Calculated properties

r2SCAN+rVV10 gives the etch step *AlF + *O + HF(g) + HF(g) → *AlF-F + *O-H + HF(g) (HF splitting its H-F bond over AlF and O, with a second HF as the proton's relay) on amorphous Al$_{2}$O$_{3}$ with a surface F coverage of 7.2 nm⁻² (at a site with one Al that starts bonded to F at 1.78, O at 1.80, O at 1.88, O at 1.88 and O at 1.88 Å, 1.11 nm² cell) (remark: one patch of a glass that a learned potential made; one site of one small amorphous model; the surface is metastable, as it has a lower form; charges from the smooth valence density) a Bader effective charge of the reacting O atom at the reaction's saddle point of -1.60 e and a Bader effective charge of the reacting Al atom at the reaction's saddle point of 2.54 e.
r2SCAN+rVV10//rev-vdW-DF2 gives SiHI$_{2}$ adsorbate on delta-Ni$_{2}$Si(100) indexed with b < a < c, Ni termination, precovered with CO at 5.7 nm⁻² (1.05 nm² cell) (remark: the same calculation in rev-vdW-DF2 missed its lab check on clean surfaces; the layer rearranges into a higher form than its reference, and a lower one may exist) a formation energy relative to HI(g), SiH$_{4}$(g) and H$_{2}$(g) of -3.42 eV.
rev-vdW-DF2 gives the reaction SiH$_{3}$Cl* → SiH$_{2}$Cl* + H* on Si-terminated tetragonal MoSi$_{2}$(112) precovered with 1.8 C$_{6}$H$_{6}$ per nm² (1.65 nm² cell) (remark: not checked against measurements; an adsorbed state may be short-lived) a reaction energy relative to isolated adsorbed species, without coadsorbate interactions of -0.71 eV.
PBEsol gives the band of the bend of CH bonded to two C and Ir (mixed with the skeletal bend at CH bonded to two C and Ir; the 2nd highest in wavenumber of 5 such; one mode per cell) at the reacting site after the step O-H* + Ir(MeCp)(chd) → O-Ir(chd)* + MeCpH (chd = 1,3-cyclohexadiene) on hydroxylated α-cristobalite SiO$_{2}$(101) (single silanols, 4.9 OH/nm²) (1.6 nm² cell) (remark: not checked against measurements; the product may have lower forms) an I$_{IR}$ per cell (E ⊥ surface) of 2.5 km/mol.
rev-vdW-DF2 gives dmap adsorbed on Al/Ni-terminated NiAl(110) precovered with 2.4 dmap per nm² (1.64 nm² cell, dmap: 1-dimethylamino-2-propoxide) (remark: this method missed its lab check on clean surfaces; the layer rearranges into a higher form than its reference, and a lower one may exist; the layer has a lower arrangement that the search missed) an E$_{form}$ using CH$_{4}$, H$_{2}$O, NH$_{3}$ and H$_{2}$ gases as references of 4.17 eV.
HSE06 predicts that V_O+NH near the interface of amorphous HfO$_{2}$ on amorphous In$_{2}$O$_{3}$ (2.4 Å into the amorphous In2O3 from interface 1) (remark: one site in one model; a metastable level; the glass itself may hold the carrier; the passivant doesn't stay bonded at the defect; includes a wider rearrangement of the stack; this method missed its lab check) has a thermodynamic transition level ε(+4/+3) relative to the valence band maximum of amorphous In$_{2}$O$_{3}$ of 1.39 eV.
PBEsol on r2SCAN+rVV10 geometries predicts that the Ru/o-ZrO$_{2}$/Ru stack in short circuit ((111)-oriented Pca2_1 film, (0001)-oriented metal) (6 cation planes thick, hcp Ru strained to fit the film, abrupt single-domain model, polarization counted from cubic fluorite, polarized from bottom to top, with one O vacancy just above cation plane 4 from the bottom (by its place in the cubic fluorite), on a site that is fourfold in the bulk, one per 46 Å², neutral cell) (remark: not checked against measurements) has an E$_{f}$(vacancy) (vs. O$_{2}$ at 0 K, uncorrected) of 5.87 eV.
r2SCAN gives V-doped 4H-SiC (P6₃mc, 1.3×10²¹ cm⁻³, 2.78% of C sites substituted) (periodic array of neutral dopants, site beside 4 Si (hexagonal), at the undoped r2SCAN lattice, lowest competing form, moved to the site beside 4 Si (quasi-cubic), site symmetry m) (remark: not checked against measurements) an energy relative to the preferred form with site symmetry m of 0.06 eV, an average V nearest-neighbor distance of 2.285 Å, a shortest V nearest-neighbor distance of 2.171 Å, a maximum nearest-neighbour distance of V of 2.650 Å, a distance of V from the ideal lattice position of 1.07 Å and a total moment μ$_{tot}$ per dopant of 1 μB.
CCSD(T)//ωB97X-D3(BJ) predicts that the gas-phase dissociation Te(OiPr)2 → Te(OiPr) + OiPr (remark: not checked against measurements) has a dissociation energy at 0 K of 2.59 eV.
HSE06 band edges on the r2SCAN+rVV10 line-up gives a short-circuited Mo(110)/wurtzite Al$_{0.67}$Sc$_{0.33}$N(0001)/Mo(110) capacitor (8 cation planes thick, ordered alloy with zigzag chains of the rarer cation, bcc Mo strained to fit the film, abrupt single-domain model, with 1/3 H added for each outermost cation at its top interface, polarized away from the top interface) (remark: this method missed its lab check) an electron SBH at the interface on the tail side of the polarization vector of 1.43 eV, an electron barrier height for polarization directed toward the interface of 1.75 eV, a p-type Schottky barrier with polarisation pointing away from the interface of 2.79 eV and a hole Schottky barrier height with polarization pointing toward the interface of 2.47 eV.
harmonic transition-state theory on optB88-vdW//rev-vdW-DF2 predicts that the reaction Ni(acac)2* → Ni(acac)* + acac* on Ni/Si-terminated NiSi(111) precovered with 5.2 Cl per nm² (1.54 nm² cell, acac: acetylacetonate) (remark: the same calculation in rev-vdW-DF2 missed its lab check on clean surfaces' barriers; the layer rearranges into a higher form than its reference, and a lower one may exist; the search may have missed a lower arrangement of the layer; a lower path may have been missed; the saddle is mainly another motion than the bond's breaking; may be too fast, as any rise to the separated fragments isn't counted; DFT didn't follow the whole path) has a log₁₀ of the forward rate constant k$_{f}$ (s⁻¹) at 200 °C of 10.1, a log₁₀ of the forward rate constant k$_{f}$ (s⁻¹) at 300 °C of 10.7 and a log₁₀ of the forward rate constant k$_{f}$ (s⁻¹) at 400 °C of 11.1.
r2SCAN ΔSCF on r2SCAN+rVV10 geometries predicts that an O atom (in a molecule with no bond to the surface; bonded to C) of intact adsorbed benzaldehyde on Ru(0001), with a full layer of H in fcc hollows (coverage 0.99 per nm²) (remark: not checked against measurements; a charge-transfer final state, so the main line may lie higher) has a core-level O 1s binding-energy shift (relative to O bonded to C in gaseous benzaldehyde, after adding the adsorbate-free surface's work function) of -1.80 eV and a final-state (screening) part of the O 1s shift (relative to O bonded to C in gaseous benzaldehyde, after adding the adsorbate-free surface's work function) of -2.15 eV.
PBEsol on HSE06 geometries predicts that a vacancy on the O sublattice paired with a F-on-O substitution ($\mathrm{V_{O}}$–$\mathrm{F_{O}}$) in hexagonal lanthanum oxide (charge -1, spin 1, on the O site with 6 La at a mean 2.73 Å and the O site with 4 La at a mean 2.39 Å, about Cs symmetry, nucleus: F with 6 La at 2.67 to 2.95 Å and 3 O at 2.96 to 3.06 Å, part of the defect, 4.91 Å from the atom with the most spin) has a spin-up minus spin-down electron count in the atom's Voronoi cell of 0.024 electrons.
RPBE//r2SCAN+rVV10 gives the reaction H(g) → H(surface) on ZrN(100) surface carrying 14.3 adsorbed hydrogen atoms per nm², with no adsorbates beforehand (0.84 nm² cell) (remark: not checked against measurements; a rebuilt layer, which a real surface needn't reach) a mean ΔE$_{rxn}$ from zero up to this coverage of -2.23 eV.
HSE06 predicts that a Be-on-Zr substitution ($\mathrm{Be_{Zr}}$) in monoclinic zirconia (#14) (charge -1, spin 1/2, about C1 symmetry) (remark: this charge is never the stable one) has a total spin-up minus spin-down population of the Be atoms of 0.00 electrons, a total spin-up minus spin-down population of the O atoms of 1.03 electrons and a total spin-up minus spin-down population of the Zr atoms of -0.03 electrons.
rev-vdW-DF2 gives Si-site In in free-standing WSi$_{2}$N$_{4}$ single layer (remark: an unsure charge correction; such values missed their lab check) an E(-/2-) - E$_{VBM}$ of 2.31 eV, an E$_{CBM}$ - E(-/2-) of -0.23 eV and a (-1/-2) charge transition level relative to the vacuum level of -3.04 eV.
PBEsol ΔSCF on HSE06 geometries gives a Si atom (bonded to 4 Si at 2.45 to 2.50 Å; 1.7 Å from the defect's centre; 3.4 Å into the Si from the interface) at a Si vacancy with added H (charge -1; 3.0 Å into the Si from the interface) in a stack of SiO$_{2}$/Si(001) stack (structure 3) (remark: atoms' shifts narrowly missed their lab check; one small model of the interface; atoms move off their sites; the frozen core made Si's shifts 12% too large in test molecules) a Si 2p core-level shift relative to the mean binding energy inside defect-free Si of -0.28 eV, an initial-state component of the Si 2p binding-energy shift, referenced to the average peak position inside the pristine silicon of -0.06 eV and a Si 2p BE shift due to core-hole screening, relative to the mean line inside the Si in the absence of the defect of -0.22 eV.
r2SCAN on r2SCAN+rVV10 geometries predicts that an O atom (bonded to C and Si, and to Cu of the surface; one of 2 alike) of intact adsorbed SiMe2(OMe)2 on adsorbate-free Cu (111) facet (coverage 1.14 per nm²) (remark: the hole is probably overscreened in this small cell) has a Bader charge on core-ionised O, counting the hole's positive charge of -0.82 e and a change in adsorbate Bader electron population from the ground state to the core-hole state (overestimates electron transfer) of 0.33.
rev-vdW-DF2 gives the reaction Hf(MeCp)* → Hf* + (MeCp)* on Hf/N-terminated HfN(100) (remark: this method puts whole depositions too far uphill) a reaction energy relative to isolated adsorbed species, without coadsorbate interactions of 1.17 eV.
transition-state theory on r2SCAN+rVV10 predicts that the reaction B-O + H2 → B-H + H-O of one molecule with one B-O bond in borosilicate glass with an atomic ratio B:Si = 4:15 (modeled as Si$_{30}$B$_{8}$O$_{72}$) (at one 1.37 Å bond picked for a low transition state, with the attacked B bonded to 3 O, and the leaving O to 1 B and 1 Si at an angle of 125° to the bond) (remark: not checked against measurements; the glass is a bond-switching model; the attacked bond doesn't fully break; no tunnelling or back reaction) has a log10 of the attempt frequency in s⁻¹ at 900 °C, including the zero-point energy factor of 9.9.
rev-vdW-DF2 predicts that the reaction SiH$_{2}$I$_{2}$* → SiHI$_{2}$* + H* on Si-terminated IrSi(011) (axes b < a < c) precovered with 7.6 Si per nm² (1.57 nm² cell) (remark: this method missed its lab check on clean surfaces' barriers) has an activation energy from the adsorbed reactant of 0.14 eV, an activation barrier for the back reaction starting from separately adsorbed products of 2.40 eV and a transition-state level on the energy profile, with the gas-phase reactant as zero of -0.46 eV.
r2SCAN gives a Ga atom (neighbours O at 1.83, 1.86 and 1.87 Å; H at 1.58 Å; nearest metal Ga at 2.93 Å; 1.58 Å from the defect) at an O vacancy holding two H (charge 0; as two H on metals; the missing O was bonded to 3 Ga; nearest metals Ga at 1.9 Å, Ga at 2.0 Å, Ga at 2.1 Å, Ga at 3.7 Å and Ga at 3.9 Å) in amorphous indium-gallium oxide (1:5 In:Ga) (remark: such values missed their lab check; a learned potential made the glass) a gallium-71 quadrupolar coupling C_Q of -19.4 MHz and an EFG asymmetry parameter η of 0.16.
harmonic transition-state theory on r2SCAN+rVV10//rev-vdW-DF2 predicts that the reaction Ir(Me-amd)(CO)2* + O* → Ir(CO)2* + CH3NC(CH3)(O)NCH3* on Ir(111) precovered with 7.4 O per nm² (1.61 nm² cell, Me-amd: N,N'-dimethylacetamidinate) (remark: the same calculation in rev-vdW-DF2 missed its lab check on clean surfaces' barriers; the barrier may be too high, as the path starts above the reactants' lowest state; a lower path may have been missed; only an estimate, as no saddle converged; may be too fast, as any rise to the separated fragments isn't counted) has a log10 k$_{fwd}$ (s⁻¹ per site, unit coverages) at 200 °C of -8.9, a log10 k$_{fwd}$ (s⁻¹ per site, unit coverages) at 300 °C of -4.6 and a log10 k$_{fwd}$ (s⁻¹ per site, unit coverages) at 400 °C of -1.5.
HSE06 predicts that a regular O atom (as a self-trapping site) near the interface of amorphous HfO2 on amorphous In3GaZn2O8 (1.3 Å into the amorphous In3GaZn2O8 from interface 1, at a site bonded to 1 Hf + 2 In) (remark: one site in one model; this method missed its lab check) has an effective correlation energy U_eff at charge state +1 of -0.47 eV.
CCSD(T)//ωB97X-D3(BJ) predicts that the gas-phase dissociative electron attachment e⁻ + GeCl2(OiPr) → GeCl(OiPr) + Cl⁻ (remark: not checked against measurements) has a 0 K thermochemical limit for the reaction of -1.73 eV.
r2SCAN+rVV10 predicts that the reaction Si-CH3 + H2S → Si-SH + CH4 of one molecule with one Si-CH3 bond in organosilicate glass (SiCOH) with one methyl group to each Si (modelled as Si22C22O33H66) (at one 1.85 Å bond picked for a low product, with the attacked Si bonded to 2 O and 2 C, and the leaving C to 3 H and 1 Si at angles of 111°, 111° and 112° to the bond, in the product) (remark: the glass is a bond-switching model) has a Bader charge on the attacked Si atom of 3.01 e and a Bader charge of the sulfur from the molecule of -0.72 e.
r2SCAN+rVV10 gives perovskite-phase SrZrO$_{3}$ with 1 scandium and 1 tantalum co-substituted for zirconium in every 8 formula units (lowest arrangement found, stress-free, space group P-1) (remark: not checked against measurements) a mean distance between scandium and its coordinating neighbours of 2.103 Å, a shortest bond distance involving scandium of 2.080 Å, a Sc-site ECoN of 5.9, a largest deviation of Sc from its ideal lattice site of 0.00 Å and a largest deviation of O from its ideal lattice site of 0.49 Å.
HSE06 on r2SCAN geometries gives an O atom (bonded to 2 In, 1 Ga and 1 Zn; 3.47 Å from the defect) at an O vacancy with two H 3.6 and 3.9 Å away (charge +2; as one H on metal and a hydroxyl; the missing O was bonded to 1 In and 3 Zn; the metals nearest to the vacant site are Zn at 1.7 Å, Zn at 2.2 Å, Zn at 2.2 Å, In at 2.5 Å and Zn at 3.0 Å) in amorphous 2:1:3 indium-gallium-zinc oxide (remark: such values missed their lab check; a learned potential made the glass) a ¹⁷O QCC (C_Q) of -2.83 MHz.
r2SCAN gives an extra Tl atom in fluorosilicate glass (SiOF) with 7% F (charge +3, mean over cells' lowest sites) (remark: this method missed its lab check; the glass is a bond-switching model) a nearest-neighbor distance of Tl of 2.20 Å.
PW6B95-D3(BJ)//ωB97X-D3(BJ) predicts that an intermediate of the gas-phase ligand exchange HfCl4 + BBr3 → HfBrCl3 + BBr2Cl (singlet, with both the old and the new bonds) (remark: not checked against measurements) has an enthalpy relative to the separated reactants at 298 K of -28.1 kJ mol⁻¹.
optB88-vdW//rev-vdW-DF2 gives NH$_{3}$* dissociation to NH$_{2}$* and H* on the Rh(211) surface at a Cp precoverage of 1.7 nm⁻² (1.78 nm² cell) (remark: the same calculation in rev-vdW-DF2 missed its lab check on clean surfaces' barriers; the search may have missed a lower arrangement of the layer; any barrier to entering the layer is left out) a transition-state level on the energy profile, with the gas-phase reactant as zero of -0.14 eV.
binary-encounter-Bethe (BEB) theory on G0W0 levels//ωB97X-D3(BJ) gives gaseous Ga(NH2)(NHtBu)2 (name: amidobis(tert-butylamido)gallium) (remark: not checked against measurements) an electron-impact total ionization cross section (TICS) at 10 eV of 0.511 Å², an electron-impact total ionization cross section (TICS) at 12 eV of 1.51 Å², an electron-impact total ionization cross section (TICS) at 15 eV of 4.91 Å², an electron-impact total ionization cross section (TICS) at 20 eV of 12.6 Å², an electron-impact total ionization cross section (TICS) at 30 eV of 23.6 Å² and an electron-impact total ionization cross section (TICS) at 50 eV of 32.6 Å².